First-principles data

ZrB2 in P6/mmm, Ti migration by the vacancy mechanism, on Zr's site, paired with a vacancy of Zr by optB86b-vdW on r2SCAN geometries (remark: the same calculation in r2SCAN missed its lab check; may not be converged with the cell's size) → activation energy of diffusion at a fixed vacancy concentration 5.73 eV